Computed values

Crystal  Symmetry  Case  Method  Remark  Result
product complex of the gas-phase silylation Co(Me-amd)2 + Si2H6 → Co(Me-amd)(SiH3) + SiH3N(C(CH3)(NCH3))(CH3)  -  quartet; Me-amd: N,N'-dimethylacetamidinate  PW6B95-D3(BJ)//ωB97X-D3(BJ)  not checked against measurements  enthalpy at 298 K with respect to the infinitely separated reactants -31.1 kJ mol⁻¹
HfO2/SiO2 gate stack on Si0.5Ge0.5(001) biaxially strained to Si  -  Si atom (bonded to 3 O at 1.62 to 1.67 Å and 1 Si at 2.50 Å; 1.4 Å from the defect's centre; 2.4 Å into the amorphous SiO2 from the Si0.5Ge0.5/SiO2 interface at the channel's upper face) at an O vacancy (charge 0; 2.3 Å into the amorphous SiO2 from the Si0.5Ge0.5/SiO2 interface at the channel's upper face) in a stack  HSE06 ΔSCF  atoms' shifts narrowly missed their lab check; one small model of the interface; the alloy is an ordered stand-in; the frozen core made Si's shifts 12% too large in test molecules  E_B(Si 2p, with defect) − E_B(Si 2p, same atom without defect) -0.68 eV
Al(NMe2)3 adsorbed on Si(111), with one H on each top Si atom  -  coverage 0.87 per nm², intact  rev-vdW-DF2//r²SCAN+rVV10  not checked against measurements; counts from the monomer, though the vapour can be largely dimers  energy of adsorption, negative when adsorption is favorable -0.62 eV
initially bare monoclinic HfO2(-111), after adding 5.3 HF per nm²  -  one impact of a neutral 25 eV Ar atom, incident along the normal, on a line that passes 1.68 Å from H 0.8 Å below the top and 1.51 Å from O 1.7 Å below the top, slab at 0 K  r²SCAN molecular dynamics  one trajectory, not a mean  maximum depth d_max of Ar below the topmost host atom (negative above it) 1.05 Å; minimum projectile–F distance along the trajectory 2.82 Å; minimum projectile–H distance along the trajectory 1.89 Å; minimum projectile–Hf distance along the trajectory 1.60 Å; minimum projectile–O distance along the trajectory 1.99 Å
fluorinated anatase TiO2(001), with 4.7 terminal F per nm², after replacing 1.6 O per nm² by 2 F each  -  removal of one surface atom as TiF4(g), 1.28 nm² cell  rev-vdW-DF2//r²SCAN+rVV10  not checked against measurements; a rebuilt layer, which a real surface needn't reach; an upper bound  E_rem, lowest value among the sites found, any ligands sourced from the surface 4.22 eV
Nb diffusion along the Σ7 (21-30)[0001] symmetric tilt grain boundary in hcp Ru  -  -  r2SCAN meta-GGA  this method missed its lab check; may depend on the cell's width  E_m^[0001] (Nb interstitial/interstitialcy) 2.24 eV; E_m^[4-510] (Nb interstitial/interstitialcy) 3.80 eV
hexagonal lanthanum oxide  -  Hf replacing La next to an O monovacancy, charge -3, spin 1, on the O site with 4 La at a mean 2.39 Å, about Cs symmetry, nucleus: La with 7 O at 2.39 to 2.82 Å, 6.58 Å from the atom with the most spin  PBEsol on HSE06 geometries  hardly checked against measurements for such a metal; the ground state is unsure; the orbital term is left out, and may be large; the isotropic part lacks core polarization  ¹³⁹La Fermi contact hyperfine coupling 7.08 MHz; lanthanum-139 axial hyperfine parameter b (with A∥ = a + 2b) -0.14 MHz
α-alumina  -  Ni replacing Al, charge -1, spin 1, about C3 symmetry, nucleus: Al with 6 O at 1.81 to 1.99 Å, 3.21 Å from the atom with the most spin, mean of 3 alike  DD-PBE0 on HSE06 geometries  -  quadrupole coupling constant C_Q(²⁷Al) -3.89 MHz; site spin magnetisation (Voronoi-cell integration) 0.000 electrons
β-Si3N4(0001) with surface group densities of 6.0 nm⁻² for NH2 and 6.0 nm⁻² for NH  -  etch step (*N)SiF3 + H(g) → *N• + SiHF3(g) (H• breaking the last Si-N back bond, from the Si side; once the site has reacted with 2 HF), 1.50 nm² cell  r²SCAN+rVV10  -  dipole moment change Δμ_z per cell (z pointing out of the surface, after minus before the step, any volatile product removed) 0.31 e Å
interstitial Ni in amorphous LaAlO3  -  charge +1, Fermi level at mid-gap, mean over cells' lowest sites  PBEsol on r²SCAN geometries  not checked against measurements; a learned potential made the glass  solution energy relative to bulk Ni 1.54 eV; solution energy relative to a free Ni atom -3.92 eV
gaseous GaMe(NEt2)  -  name: (diethylamido)(methyl)gallium  binary-encounter-Bethe (BEB) theory on G0W0 levels//ωB97X-D3(BJ)  not checked against measurements  total ionization cross section at an incident electron energy of 50 eV 20.3 Å²; total ionization cross section at an incident electron energy of 70 eV 21.3 Å²; total ionization cross section at an incident electron energy of 100 eV 20.6 Å²; total ionization cross section at an incident electron energy of 200 eV 16.4 Å²; total ionization cross section at an incident electron energy of 500 eV 9.82 Å²; total ionization cross section at an incident electron energy of 1000 eV 6.04 Å²
amorphous 1:3:6 indium-gallium-zinc oxide  -  O atom (bonded to 1 Ga and 2 Zn; 3.60 Å from the defect) at an O vacancy (charge 0; the missing O was bonded to 1 Ga and 3 Zn; nearest metals Zn at 1.7 Å, Zn at 1.7 Å, Zn at 1.9 Å, Ga at 2.1 Å and Ga at 3.3 Å)  LAK on r²SCAN geometries  such values missed their lab check; a learned potential made the glass  C_Q (e²qQ/h) of ¹⁷O 4.39 MHz
decomposition of adsorbed CHNC(CH3)NC to adsorbed CH3C(N)NC and adsorbed CH on Al/Ru-terminated RuAl(110)  -  -  harmonic transition-state theory on RPBE//rev-vdW-DF2  -  decadic logarithm of the forward rate coefficient in s⁻¹ at 200 °C 1.1; decadic logarithm of the forward rate coefficient in s⁻¹ at 300 °C 3.3; decadic logarithm of the forward rate coefficient in s⁻¹ at 400 °C 4.8; log10 of the backward rate constant in site⁻¹ s⁻¹ at 300 °C and unit coverages 0.6
amorphous indium zinc oxide with an atomic In:Zn ratio of 1:2  -  Zn atom (bonded to 4 O; 3.81 Å from the defect) at an O vacancy (charge 0; the missing O was bonded to 4 Zn; nearest metals Zn at 1.4 Å, Zn at 1.6 Å, Zn at 1.7 Å, Zn at 2.3 Å and Zn at 3.1 Å)  r2SCAN meta-GGA  such values missed their lab check; a learned potential made the glass  ⁶⁷Zn quadrupole coupling C_Q (eQV_zz/h) 12.5 MHz; EFG tensor asymmetry 0.82
AuAl2 (purple plague)  Fm-3m  B bound to the Al vacancy, B next to 7 Al and 1 Au, one Au atom moved from its own site to a site of Al  r2SCAN meta-GGA  -  minimum B-Al distance 2.30 Å; minimum B-Au distance 2.33 Å; distance from B to the nearest ideal Au lattice site (vacant) 0.21 Å
solid Gd(C13H32N3Si2)(hmds)2 (C13H32N3Si2 has SMILES CC(C)N=C([N-]C(C)C)N([Si](C)(C)C)[Si](C)(C)C)  -  molecular crystal, space group P21/c, 4 formula units per primitive cell, hypothetical packing copied from the Ce analogue  r²SCAN+rVV10//rev-vdW-DF2  the same calculation in rev-vdW-DF2 missed its lab check on differences between like compounds  vibrationless sublimation energy Δ_subE at 0 K 161.8 kJ mol⁻¹; molar enthalpy of sublimation at T = 298 K, taken as the electronic sublimation energy minus 2RT 156.8 kJ mol⁻¹
diffusion of the pair of substitutional Al and a vacancy on Ta sites along the (10-11) twin boundary in WC-type TaN  -  -  RPBE  not checked against measurements; not relaxed in its magnetic state  E_seg relative to the same defect in bulk TaN (negative = bound) -1.69 eV
4H-silicon carbide  -  P replacing Si next to an O interstitial, 4H polytype, charge -1, Cs symmetry, atom: the defect's P, with 1 O and 4 C as neighbours  r2SCAN meta-GGA  -  highest local vibrational mode (LVM) frequency with only this atom allowed to move 509 cm-1; Einstein wavenumber along the intermediate principal axis (all other atoms fixed) 501 cm-1; Einstein-oscillator wavenumber ν̃_E for one atom vibrating along its axis of smallest force constant in an otherwise rigid lattice 460 cm-1
IrAl3  P6_3/mmc  suspended (11-20)-oriented film, 0.43 nm in thickness,, 2 atomic layers  RPBE on rescaled r²SCAN geometries  this method missed its lab check on elements' work functions  work function 4.47 eV
amorphous In-Ga-Zn oxide (In:Ga:Zn = 1:1:2)  -  Zn atom (bonded to 5 O at 2.03 to 2.43 Å), defect-free, quenched sample 8  r²SCAN with semicore states  such values missed their lab check; a learned potential made the glass  ⁶⁷Zn quadrupole coupling C_Q (eQV_zz/h) 31.4 MHz
InP(110) (clean surface)  -  reaction Ga(CH3)3(g) → Ga(CH3)2* + CH3* (dissociative adsorption; Ga(CH3)2 goes to the P atom and CH3 to the In atom) at two top atoms that face each other across a trough (bare In and bare P), 1.47 nm² cell  r²SCAN+rVV10  charges from the smooth valence density  effective Bader charge at the TS geometry of the In atom taking part in the reaction 0.97 e; effective Bader charge at the TS geometry of the P atom taking part in the reaction -0.94 e; effective Bader charge at the TS geometry of the Ga atom taking part in the reaction 1.20 e; effective Bader charge at the TS geometry of the C atom taking part in the reaction -0.50 e
Rh (rhodium)  Fm-3m  vacancy-mediated Bi diffusion, on Rh's site, paired with a vacancy of Rh  PBEsol on r²SCAN geometries  not checked against measurements  3D migration barrier 2.14 eV; energy of the highest solute–vacancy exchange transition state above the lowest-energy solute–vacancy pair 0.76 eV; E_b(solute–vacancy), with E_b > 0 for attraction 0.73 eV
aqueous reaction between the OH⁻ anion and Si(OH)3-F that breaks the Si–F bond  -  4 further explicit waters, etchant at 1 mol/L, an alternative to the lowest path found, associative path  ωB97M-V/SMD//B3LYP-D4  this method missed its lab check  ΔG‡ at 25 °C (maximum rise in G from the reactants or any prior minimum) 52.8 kJ mol⁻¹
c-indium oxide  -  Zn replacing In, on the In site with 6 O neighbours at a mean 2.19 Å, net spin 2 μB at charge +1 and 1 μB at charge 0  HSE06 hybrid DFT  the same atoms are lower as another defect  (+/0) CTL above the VBM 0.53 eV; (+/0) CTL below the CBM 2.08 eV